Computed values

- Ga<sub>3</sub>In<sub>3</sub>As<sub>5</sub>P [Cm]: GGA-PBEsol mixing energy relative to InGaAs<sub>2</sub> and InGaP<sub>2</sub> in the R3m structure 9.404 meV/atom